Computed values

r2SCAN+rVV10 shifted to the HSE06 gap predicts that HRbSe (P21/m, no. 11) has a photon energy hν at the 1 per micron onset of direct absorption of 3.72 eV, a calculated E_onset − Eg of 0.03 eV, a photon energy hν at the 10 per micron onset of direct absorption of 4.66 eV, a coefficient of direct absorption for 589 nm light of 0.00 per μm and a theoretical maximum power conversion efficiency of a 0.5 μm thick solar cell from direct absorption of 0.5 %. r2SCAN shifted to the HSE06 gap predicts that SrCa2HgF8 (Pmmm) has a photon energy hν at the 1 per micron onset of direct absorption of 6.19 eV, a calculated E_onset − Eg of 0.90 eV, a photon energy hν at the 10 per micron onset of direct absorption of 6.44 eV, a coefficient of direct absorption for 589 nm light of 0.00 per μm and a theoretical maximum power conversion efficiency of a 0.5 μm thick solar cell from direct absorption of 0.0 %. r2SCAN shifted to the HSE06 gap predicts that BaTaAsO6 (P312) has a photon energy hν at the 1 per micron onset of direct absorption of 5.02 eV, a calculated E_onset − Eg of 0.91 eV, a photon energy hν at the 10 per micron onset of direct absorption of 5.50 eV, a coefficient of direct absorption for 589 nm light of 0.00 per μm and a theoretical maximum power conversion efficiency of a 0.5 μm thick solar cell from direct absorption of 0.0 %. r2SCAN shifted to the HSE06 gap predicts that CsO3V (Pbcm, no. 57) has a photon energy hν at the 1 per micron onset of direct absorption of 4.76 eV, a calculated E_onset − Eg of 0.05 eV, a photon energy hν at the 10 per micron onset of direct absorption of 4.88 eV, a coefficient of direct absorption for 589 nm light of 0.00 per μm and a theoretical maximum power conversion efficiency of a 0.5 μm thick solar cell from direct absorption of 0.0 %. r2SCAN shifted to the HSE06 gap predicts that RbEuP4O12 (P21/c) has a photon energy hν at the 1 per micron onset of direct absorption of 3.73 eV, a calculated E_onset − Eg of 0.00 eV, a photon energy hν at the 10 per micron onset of direct absorption of 9.79 eV, a coefficient of direct absorption for 589 nm light of 0.00 per μm and a theoretical maximum power conversion efficiency of a 0.5 μm thick solar cell from direct absorption of 0.5 %. r2SCAN shifted to the HSE06 gap gives BiO7Sn2Y (Imma, no. 74) a photon energy hν at the 1 per micron onset of direct absorption of 4.63 eV, a calculated E_onset − Eg of 0.44 eV, a photon energy hν at the 10 per micron onset of direct absorption of 4.86 eV, a coefficient of direct absorption for 589 nm light of 0.00 per μm and a theoretical maximum power conversion efficiency of a 0.5 μm thick solar cell from direct absorption of 0.0 %. r2SCAN shifted to the HSE06 gap gives TlZnScF6 (Imma) a photon energy hν at the 1 per micron onset of direct absorption of 6.55 eV, a calculated E_onset − Eg of 0.52 eV, a photon energy hν at the 10 per micron onset of direct absorption of 7.26 eV, a coefficient of direct absorption for 589 nm light of 0.00 per μm and a theoretical maximum power conversion efficiency of a 0.5 μm thick solar cell from direct absorption of 0.0 %. r2SCAN+rVV10 shifted to the HSE06 gap predicts that Mg(AsF6)2 (P-1) has a photon energy hν at the 1 per micron onset of direct absorption of 7.90 eV, a calculated E_onset − Eg of 0.16 eV, a photon energy hν at the 10 per micron onset of direct absorption of 8.50 eV, a coefficient of direct absorption for 589 nm light of 0.00 per μm and a theoretical maximum power conversion efficiency of a 0.5 μm thick solar cell from direct absorption of 0.0 %. r2SCAN shifted to the HSE06 gap predicts that NpO4P (P21/c, no. 14) has a photon energy hν at the 1 per micron onset of direct absorption of 3.95 eV, a calculated E_onset − Eg of 0.02 eV, a photon energy hν at the 10 per micron onset of direct absorption of 6.24 eV, a coefficient of direct absorption for 589 nm light of 0.00 per μm and a theoretical maximum power conversion efficiency of a 0.5 μm thick solar cell from direct absorption of 0.0 %. r2SCAN shifted to the HSE06 gap predicts that Na2InBS4 (I-4) has a photon energy hν at the 1 per micron onset of direct absorption of 3.70 eV, a calculated E_onset − Eg of 0.10 eV, a photon energy hν at the 10 per micron onset of direct absorption of 4.33 eV, a coefficient of direct absorption for 589 nm light of 0.00 per μm and a theoretical maximum power conversion efficiency of a 0.5 μm thick solar cell from direct absorption of 0.6 %. r2SCAN shifted to the HSE06 gap predicts that CuF6Ti (P-1, no. 2) has a photon energy hν at the 1 per micron onset of direct absorption of 4.59 eV, a calculated E_onset − Eg of 0.07 eV, a photon energy hν at the 10 per micron onset of direct absorption of 6.20 eV, a coefficient of direct absorption for 589 nm light of 0.00 per μm and a theoretical maximum power conversion efficiency of a 0.5 μm thick solar cell from direct absorption of 0.0 %. r2SCAN+rVV10 shifted to the HSE06 gap gives BrCaI (P21/m, no. 11) a photon energy hν at the 1 per micron onset of direct absorption of 5.40 eV, a calculated E_onset − Eg of 0.57 eV, a photon energy hν at the 10 per micron onset of direct absorption of 5.65 eV, a coefficient of direct absorption for 589 nm light of 0.00 per μm and a theoretical maximum power conversion efficiency of a 0.5 μm thick solar cell from direct absorption of 0.0 %. r2SCAN shifted to the HSE06 gap gives Cs2H6Mn (P63mc, no. 186) a photon energy hν at the 1 per micron onset of direct absorption of 4.41 eV, a calculated E_onset − Eg of 0.05 eV, a photon energy hν at the 10 per micron onset of direct absorption of 4.44 eV, a coefficient of direct absorption for 589 nm light of 0.00 per μm and a theoretical maximum power conversion efficiency of a 0.5 μm thick solar cell from direct absorption of 0.0 %. r2SCAN shifted to the HSE06 gap predicts that CsF5S (P21/m, no. 11) has a photon energy hν at the 1 per micron onset of direct absorption of 6.76 eV, a calculated E_onset − Eg of 0.05 eV, a photon energy hν at the 10 per micron onset of direct absorption of 7.01 eV, a coefficient of direct absorption for 589 nm light of 0.00 per μm and a theoretical maximum power conversion efficiency of a 0.5 μm thick solar cell from direct absorption of 0.0 %. r2SCAN+rVV10 shifted to the HSE06 gap gives Li2P2Rb2S6 (C2/m, no. 12) a photon energy hν at the 1 per micron onset of direct absorption of 3.85 eV, a calculated E_onset − Eg of 0.36 eV, a photon energy hν at the 10 per micron onset of direct absorption of 4.61 eV, a coefficient of direct absorption for 589 nm light of 0.00 per μm and a theoretical maximum power conversion efficiency of a 0.5 μm thick solar cell from direct absorption of 0.2 %. r2SCAN+U shifted to the HSE06 gap predicts that K2MnO8RaV2 (P-3m1, no. 164) has a photon energy hν at the 1 per micron onset of direct absorption of 4.25 eV, a calculated E_onset − Eg of 0.20 eV, a photon energy hν at the 10 per micron onset of direct absorption of 4.35 eV, a coefficient of direct absorption for 589 nm light of 0.00 per μm and a theoretical maximum power conversion efficiency of a 0.5 μm thick solar cell from direct absorption of 0.0 %. r2SCAN+rVV10 shifted to the HSE06 gap gives C10H12BrNO3S (P21, no. 4) a photon energy hν at the 1 per micron onset of direct absorption of 4.66 eV, a calculated E_onset − Eg of 0.06 eV, a photon energy hν at the 10 per micron onset of direct absorption of 4.76 eV, a coefficient of direct absorption for 589 nm light of 0.00 per μm and a theoretical maximum power conversion efficiency of a 0.5 μm thick solar cell from direct absorption of 0.0 %. r2SCAN+U shifted to the HSE06 gap gives Mg3MnNi3O8 (R-3m, no. 166) a photon energy hν at the 1 per micron onset of direct absorption of 3.71 eV, a calculated E_onset − Eg of 0.26 eV, a photon energy hν at the 10 per micron onset of direct absorption of 4.38 eV, a coefficient of direct absorption for 589 nm light of 0.00 per μm and a theoretical maximum power conversion efficiency of a 0.5 μm thick solar cell from direct absorption of 0.5 %. r2SCAN+rVV10 shifted to the HSE06 gap gives C16H19BrN2O (P-1, no. 2) a photon energy hν at the 1 per micron onset of direct absorption of 4.28 eV, a calculated E_onset − Eg of 0.06 eV, a photon energy hν at the 10 per micron onset of direct absorption of 4.29 eV, a coefficient of direct absorption for 589 nm light of 0.00 per μm and a theoretical maximum power conversion efficiency of a 0.5 μm thick solar cell from direct absorption of 0.0 %. r2SCAN shifted to the HSE06 gap predicts that VAsO4 (P21/c) has a photon energy hν at the 1 per micron onset of direct absorption of 3.07 eV, a calculated E_onset − Eg of 0.08 eV, a photon energy hν at the 10 per micron onset of direct absorption of 3.18 eV, a coefficient of direct absorption for 589 nm light of 0.00 per μm and a theoretical maximum power conversion efficiency of a 0.5 μm thick solar cell from direct absorption of 3.8 %. r2SCAN+U shifted to the HSE06 gap gives BeGe2NiO6 (C2/c, no. 15) a photon energy hν at the 1 per micron onset of direct absorption of 5.25 eV, a calculated E_onset − Eg of 0.42 eV, a photon energy hν at the 10 per micron onset of direct absorption of 5.84 eV, a coefficient of direct absorption for 589 nm light of 0.00 per μm and a theoretical maximum power conversion efficiency of a 0.5 μm thick solar cell from direct absorption of 0.0 %. r2SCAN shifted to the HSE06 gap predicts that O2Si (Imma, no. 74) has a photon energy hν at the 1 per micron onset of direct absorption of 9.13 eV, a calculated E_onset − Eg of 1.96 eV, a photon energy hν at the 10 per micron onset of direct absorption of 9.50 eV, a coefficient of direct absorption for 589 nm light of 0.00 per μm and a theoretical maximum power conversion efficiency of a 0.5 μm thick solar cell from direct absorption of 0.0 %. r2SCAN+U+rVV10 shifted to the HSE06 gap predicts that Br12MgMn5 (C2/m, no. 12) has a photon energy hν at the 1 per micron onset of direct absorption of 4.88 eV, a calculated E_onset − Eg of 0.78 eV, a photon energy hν at the 10 per micron onset of direct absorption of 5.53 eV, a coefficient of direct absorption for 589 nm light of 0.00 per μm and a theoretical maximum power conversion efficiency of a 0.5 μm thick solar cell from direct absorption of 0.0 %. r2SCAN+U shifted to the HSE06 gap predicts that CrMgO7P2 (P-1, no. 2) has a photon energy hν at the 1 per micron onset of direct absorption of 4.85 eV, a calculated E_onset − Eg of 0.55 eV, a photon energy hν at the 10 per micron onset of direct absorption of 7.76 eV, a coefficient of direct absorption for 589 nm light of 0.00 per μm and a theoretical maximum power conversion efficiency of a 0.5 μm thick solar cell from direct absorption of 0.0 %.